Calculated properties

PBE+D3(BJ) gives TaTe2 (P63/mmc) a density ρ of 9.546 g/cm3, a mean distance to the closest neighbouring atom of 2.787 angstrom, a lattice parameter along the a axis of 3.646 angstrom, a lattice constant c of 13.18 angstrom and a mean bond length between the Te site and its 3 nearest neighbours of 2.787 angstrom. In experiments on TaTe2 (phase not stated), the density is 9.4 g/cm³ (monoclinic).
PBE0 gives Se4SnZr (P-3m1, No. 164) (under biaxial strain of +1% in the (0001) plane) a computed minimum direct energy gap of 2.431 eV.
rev-vdW-DF2 gives LaLuAl2O6 (P-3m1) (at 3 GPa) a computed electronic band gap of 3.40 eV.
r2SCAN predicts that SnSi2 (P3m1) has a lattice parameter along the a axis of 4.097 angstrom, a lattice constant c of 20.36 angstrom, a density ρ of 3.923 g/cm3 and a mean distance to the closest neighbouring atom of 2.452 angstrom.
PBE+U gives FeMg2O5Zn2 (C2/m, No. 12) a lattice parameter along the a axis of 5.273 angstrom, a cell parameter along the b axis of 3.052 angstrom, a lattice constant c of 12.59 angstrom and a conventional unit cell angle β of 97.20 degrees.
MACE-MPA-0 (machine-learned potential) gives Al2O6ScY (P-3m1, No. 164) (using the YLuAl2O6 cell parameters) a lowest zone-center optical phonon frequency (negative if imaginary) of 120.3 1/cm.
r2SCAN+D4 predicts that Ga2AsSb (P3m1) has a volume per atom of 25.5 A^3/atom.
PET-OMAD-S (machine-learned potential) predicts that As2BGa (R3m, No. 160) has a ΔHf of 0.04 eV/atom.